Computed values

Calculations on MgZnO2 (space group No. 156) with HSE06 hybrid DFT yield a theoretical energy gap of 3.50 eV. In the lab, Mg0.5Zn0.5O (alloy) shows a band gap of 4.5 eV (film, metastable solid solution).

Calculations on Al_Zn (site 5 of 6) in MgZn3SSe3 (space group No. 6) (1 in 12) with DFT-LDA yield an a-axis lattice constant of 7.937 Å, a b-axis length of 3.978 Å, a lattice parameter c of 11.19 Å, a mean distance between the dopant and its 4 nearest neighbours of 2.435 Å and a relative variation of the volume per atom of 1.496 %.

Calculations on Hf2ZrTiWN5 (space group No. 44) with r2SCAN meta-GGA (remark: doubtful: the cell and its end members may not have kept one structure) yield a mixing energy relative to Hf2ZrTi2N5 and Hf2ZrW2N5 in the Imm2 structure of 15.53 meV per atom.

Calculations on a GaSb(110) slab (10.8 Å film) with DFT (PBEsol) yield a mean nearest-neighbour (NN) spacing of 2.635 Å, a distance between the top and bottom atomic planes of the slab of 9.167 Å and a minimum distance between any two atoms of 2.617 Å.